* tetragonal ZnMoO4 (zinc molybdate) in #88: PBE0 theoretical energy band gap 3.8 eV; vs experiment: ZnMoO4 (wolframite, P2/c): band gap 3.22 eV